Simulation summary

compound & symmetry & system & method & remark & E$_f$ [eV] \\
\hline
In2PAs & R3m & neutral P vacancy, under +3% of biaxial strain in the (0001) plane ({111} on the underlying cubic axes), 28-atom cell, from the pure elements & DFT-PBEsol & doubtful: it includes the strain energy of another functional's geometry & 2.47 \\